interstitial O in amorphous In-Ga-Zn-O with an In:Ga:Zn atomic ratio of 3:2:1, at a site where it relaxes in charge state 0 to a peroxide ion, with O–In bonds of 2.12 and 2.18 Å on one O and 2.19 and 2.25 Å on the other | HSE06 (relaxed in HSE06) (remark: a learned potential made the glass; not checked against measurements, and a related check on crystals missed; the RPA puts such levels lower in energy; one site in one model) | transition level ε(2-/0) measured down from the CBM 0.63 eV
iridium [Fm-3m], interstitial bromine diffusion, HBr and H2 partial pressures of 1 bar each, dilute-solution approximation, compound formation neglected | r2SCAN + harmonic transition-state theory (remark: not checked against measurements; the small cell strains the interstitial, raising its energy; the small cell strains the saddle, raising its energy) | log10 permeability in atoms/(m·s) at 100 °C -157.6 | log10 permeability in atoms/(m·s) at 400 °C -79.7 | log10 permeability in atoms/(m·s) at 800 °C -43.5
H atom elimination from Sn(O)H upon gas-phase electron capture to leave the SnO⁻ anion | CCSD(T)//ωB97X-D3(BJ) (remark: not checked against measurements) | thermochemical onset at 0 K -0.02 eV
wurtzite aluminum nitride [P6_3mc], ruthenium replacing aluminum | DD-RSH-CAM | nearest-neighbor Ru-N distance (charge state +3) 1.84 Å | Ru off-site displacement, q = +3 0.05 Å | nearest-neighbor Ru-N distance (charge state +2) 1.85 Å | Ru off-site displacement, q = +2 0.11 Å | nearest-neighbor Ru-N distance (charge state +1) 1.93 Å | Ru off-site displacement, q = +1 0.13 Å
a-Al2O3 with a surface OH coverage of 7.2 per nm², MoO2Cl2 adsorbed on a full inhibitor layer of hexamethyldisilazane (bound by SiMe3(NHSiMe3) + H* → SiC3H9* + SiC3H11N; 2.7 per nm²), in-plane cell area 1.11 nm² | transition-state theory on optB88-vdW//r2SCAN+rVV10 (remark: not checked against measurements; one patch of a glass that a learned potential made; the slab has a lower form; with estimated vibrations) | log10 of the rate constant for non-dissociative desorption in s⁻¹ at 250 °C 12.5
AlMe2Cl adsorbed on bare Si(111), with adatoms and rest atoms (2×2), intact molecule, surface coverage 0.65 nm^-2 | r2SCAN+rVV10 (remark: this method missed its lab check; partly dissociated, with a bond stretched by over 18%; counts from the monomer, though the vapour can be largely dimers; at best metastable, as a reacted form is lower in r2SCAN+rVV10) | adsorption energy, negative when adsorption is favourable -1.53 eV
thermal ALD of Rh on Rh(211) from Rh(CH2CHCHCH2)Cp, then N2H4, doses: 10 Pa for 2 s then 100 Pa for 10 s, with 5 s purges | a mean-field microkinetic model on rev-vdW-DF2 (worse than guessing on published processes) (remark: this model missed its lab check; every site acts as a step edge in the model; the precursor already loosens a ligand as it lands; the model has no sink for the precursor's carbon, so any that stays limits growth; self-limited growth, with solid C favoured) | net Rh growth per cycle at 300 °C 1.1 atoms/nm²
dissociative electron ionisation of isolated Ca(O2CH) (products: Ca⁺, O2CH, 2 e⁻) | CCSD(T)//ωB97X-D3(BJ) (remark: not checked against measurements) | thermochemical onset at 0 K 10.96 eV
the aqueous equilibrium C3H4N2 ⇌ C3H3N2⁻ + H⁺, ligand, in any protonation state: pyrazole | ωB97M-V/SMD//B3LYP-D4 with 12 explicit outer waters (remark: the method's mean absolute error on like measurements is 1.1 log units) | acid ionization constant (pK_a) at 25 °C 13.7 | standard Gibbs free energy change for the reaction at 25 °C 78.0 kJ mol⁻¹
bare W(110), Cl atom (bonded to H, and to W of the surface) of intact adsorbed HCl, coverage 0.88 per nm² | r2SCAN ΔSCF on r2SCAN+rVV10 geometries (remark: its lab check passed, but had no case like this; at best metastable, as a reacted form is lower) | Cl 2p3/2 core-level binding energy (CLBE, Fermi-level reference, aligned to one measured peak) 200.75 eV
IGZO [P2/m], gold replacing gallium, ordered cations, spin moment of 0 μB in the 0 charge state and 1 μB in the -1 charge state | r2SCAN meta-GGA | mass-weighted displacement ΔQ between charge states 0 and -1 5.62 amu^½ Å | largest shift in atomic position between the relaxed 0 and -1 charge states 0.32 Å
gas-phase reaction SiH3OCH(CH3)2 → SiHOCH(CH3)2 + H2 | r2SCAN+rVV10//PBE0-D3(BJ) (remark: the same calculation in ωB97M-V missed its lab check on main-group barriers) | activation enthalpy ΔH‡ at 298 K, one step 244.1 kJ mol⁻¹
a-InGaO (In:Ga = 1:1), O atom (neighbours In at 2.17 Å (which has 5 O), In at 2.20 Å (5 O), In at 2.31 Å (7 O), In at 2.33 Å (6 O); 3.06 Å from the defect) at an O vacancy (charge +1; the missing O was bonded to 3 In and 1 Ga; nearest metals In at 2.1 Å, In at 2.2 Å, In at 2.5 Å, Ga at 3.2 Å and Ga at 3.2 Å) | HSE06 on r2SCAN geometries (remark: not checked against measurements; a learned potential made the glass; this form is never the stable one in HSE06) | one-third of the trace of the ¹⁷O hyperfine tensor -52.0 MHz | smallest-magnitude principal value of the ¹⁷O hyperfine tensor -44.7 MHz | oxygen-17 principal hyperfine parameter A of intermediate magnitude -45.5 MHz | principal value of A(¹⁷O) with the largest magnitude -65.7 MHz
cyclo[CH2CH2CH2CH2CH2CH](ads) on Mo5Si3(110), Si-terminated | optB88-vdW//rev-vdW-DF2 (remark: the same calculation in rev-vdW-DF2 missed its lab check) | formation energy referenced to gas-phase CH4 and H2 3.63 eV
fluorinated m-ZrO2(-111), F areal density 18.0 × 10¹⁴ cm⁻², reaction Zr* + F* + Zn(C2H5)2(g) → Zr(C2H5)* + ZnF(C2H5)(g) at a top Zr atom (originally bonded to already come out onto the surface, 6.4 Å from its site, and has 6 F), rebuilt surface, 1.33 nm² simulation cell | RPBE//r2SCAN+rVV10 (remark: not checked against measurements; includes a rearrangement of the surface; the surface has many rebuilt forms, and lower ones may exist; the surface is metastable, as it has a lower form) | ΔE_uptake of the ligand 3.19 eV
O vacancy near the Al2O3/4H-SiC(0001) interface, 0.5 Å into the amorphous Al2O3 from interface 2, the C face, (000-1), of 4H-SiC against Al2O3, at a site bonded to 1 Al + 1 C | HISS (remark: one site in one model; includes a wider rearrangement of the stack; the carrier is trapped on other atoms nearby; not converged with the cell's size; the same calculation in HSE06 missed its lab check) | effective correlation energy U_eff at charge state 0 1.86 eV | effective correlation energy U_eff at charge state -1 -0.66 eV
scission of CH3CH2CH* into CH3CH2C* and H* on the (011) face of PtSi terminated by Si (axes b < a < c) | RPBE//rev-vdW-DF2 (remark: not checked against measurements; the surface itself rearranges) | ΔE_rxn (species adsorbed separately) 0.35 eV
aqueous half-reaction [Fe(C6H5O7)(H2O)3] + e⁻ ⇌ [Fe(C6H5O7)(H2O)3]⁻, ligand, in any protonation state: citrate | r2SCAN-D4/SMD//B3LYP-D4 with 12 explicit outer waters (remark: the method's mean absolute error on like measurements is 0.30 V) | standard reduction potential E° versus the standard hydrogen electrode -0.01 V
TiN(111), with a full layer of NH in the places of the next N, bis(ethylcyclopentadienyl)ruthenium adsorbed, 0.93 nm² cell | RPBE//r2SCAN+rVV10 (remark: not checked against measurements) | molecular ΔE_ads (negative for binding) 0.44 eV
NiCl2 adsorbate on NiSi2(111), Si-terminated | RPBE//rev-vdW-DF2 (remark: the same calculation in rev-vdW-DF2 missed its lab check) | surface binding energy of the adsorbate, E_b (negative if bound) -2.14 eV | ΔE_f (vs. Ni(s), HCl(g), H2(g)) -1.18 eV
Se-doped GaN (P63mc, 1.39% of N sites substituted, 6.1×10²⁰ cm⁻³), regularly spaced neutral dopants, constrained to the pristine r2SCAN cell, no SO coupling | TASK on r2SCAN geometries (remark: not checked against measurements) | height of the Fermi level above the conduction band bottom 0.937 eV
carbon [Fd-3m], substitutional antimony, total magnetic moment 0 μB for q = +1 and 1 μB for q = 0 | HISS (remark: from an extrapolated curve; such values missed their lab check) | ΔE_rel at q = 0, initial geometry q = +1 0.16 eV | dimensionless Huang–Rhys coupling constant S for the defect relaxing in charge state 0 from its charge +1 geometry 4.7
prereaction complex for the insertion InF3(g) + SiCl2(g) → In(SiCl2F)F2(g), multiplicity: singlet | PW6B95-D3(BJ)//ωB97X-D3(BJ) (remark: not checked against measurements) | H_rel (298 K, separated reactants as zero) -160.3 kJ mol⁻¹
first transition state in the aqueous cleavage of the Hf-O bond of Hf(OH)3-OSi(OH)3 (a cluster model of a silicate of Hf) by F⁻, 3 further explicit waters, etchant at 1 mol/L, a path on which the metal first binds the new group; at this point: Hf-F forms | ωB97M-V/SMD//B3LYP-D4 | Wiberg bond index of the Hf–O bond to the leaving group 0.74 | charge of the central Hf in Knizia's intrinsic atomic orbital scheme 1.77 e | IAO charge on the leaving O -0.97 e | WBI of the forming Hf–F bond 0.07
Ge-doped wurtzite AlN with Ge on 12.5% of cation sites and charge-compensating vacancies on 4.17% of cation sites, cell and ions relaxed to zero stress, single Al40Ge6N48 SQS cell | r2SCAN+rVV10 | longitudinal bulk acoustic wave velocity along the c axis, open circuit 10.25 km/s
attack of two HF molecules in water that cleaves the Si–O bond of SiF3-OSiH3 (a molecular model of SiO2), associative route in 1 M pre-associated etchant with 3 extra explicit solvent waters | PBE0-D3(BJ)/SMD//B3LYP-D4 (remark: this method missed its lab check) | free energy of activation ΔG_act (25 °C, max. rise from reactants or any prior minimum) 39.5 kJ mol⁻¹ | log10 of the Eyring rate constant per bond (s⁻¹) at 25 °C and 1 M preassociated etchant 5.9
hydroxylated α-cristobalite SiO2(101) (single silanols, 4.9 OH/nm²), Cl atom (in C4H9Cl2HfO; bonded to Hf; one of 2 alike) of the adsorbed product of the step O-HfCl3* + tBuOH → O-HfCl2(OtBu)* + HCl (earlier: HfCl4 binds at O-H and loses Cl as HCl), adsorption density 0.61 nm⁻² | r2SCAN ΔSCF on r2SCAN+rVV10 geometries (remark: its lab check passed, but had no case like this; the product may have lower forms) | Cl 2p3/2 XPS binding energy referred to the vacuum level of the surface before adsorption and calibrated to a single measured peak 204.37 eV
substitutional Mg on Cu sites at the θ-CuAl2 (101)[010] symmetric tilt boundary, solute coverage 1.08 atoms/nm² | r2SCAN meta-GGA (remark: not checked against measurements; a lower structure of the clean boundary exists) | segregation energy from the same sort of site in bulk CuAl2 (negative if bound) at the most stable site -0.36 eV
clean Mo(110), bis(tert-butylimido)bis(dimethylamido)molybdenum adsorbed on a full inhibitor layer of acetic acid (bound by AcOH → C2H3O* + O* + ½ H2; 3.9 per nm²), less one molecule per cell,, 1.54 nm² periodic slab, gas held at 10 Pa | transition-state theory on r2SCAN+rVV10 (remark: not checked against measurements; with estimated vibrations) | log10 of the equilibrium fractional coverage by the intact molecule at 250 °C, ignoring reactions -4.3
an O vacancy holding one H in amorphous In-Zn oxide (In:Zn = 1:1) | HISS (remark: a learned potential made the glass; not checked against measurements; in r2SCAN it would probably ionise first at some sites) | inter-site standard deviation of the lowest single-step barrier, metal-bound H to hydroxyl, charge +1 0.35 eV
gas-phase reaction Sn(OMe)4 → SnH(OMe)3 + HCHO | r2SCAN-D4//PBE0-D3(BJ) (remark: not checked against measurements) | ΔH‡_298K for a single step 187.6 kJ mol⁻¹
dissociative electron attachment to gas-phase W(PH3) giving W⁻ + PH3 | r2SCAN-D4//ωB97X-D3(BJ) (remark: not checked against measurements; includes a large, rough spin-orbit shift; a ground state's spin is unsure; the neutral has a lower form) | thermochemical onset at 0 K -0.13 eV